With SG4, we obtain for Rb2PoI6 (I4/m) a mean electron mass of 0.47 electron masses. Calculations on Rb2TlKH4 (Cmmm) with r2SCAN+D3(BJ)-ATM+SOC yield a mean electron mass of 0.59 electron masses. Calculations on Ga<sub>2</sub>Al<sub>2</sub>N<sub>3</sub>P (Cmm2) with MS0 yield a mean electron mass of 0.25 electron masses. With LAK, we obtain for Cs3Nb2BiO9 (P-3m1) a mean electron mass of 0.32 electron masses. With r2SCAN meta-GGA, we obtain for PbCdSe2 (R-3m) a mean electron mass of 0.20 electron masses. Calculations on Sn<sub>3</sub>SeS<sub>5</sub> (R3) with SCAN+rVV10 yield a mean electron mass of 0.41 electron masses. With r2SCAN+D3(BJ), we obtain for LiKSO<sub>4</sub> (I-4) a mean electron mass of 0.62 electron masses. Calculations on Ba<sub>2</sub>MgBi<sub>2</sub> (Cmc2<sub>1</sub>) with AM05 yield a mean electron mass of 0.08 electron masses.